{"formula": "Bi2SnTe4", "sg": "I-4m2, #119", "case": "under 1 GPa", "xc": "PBE", "atomic volume [Å3/atom]": 35}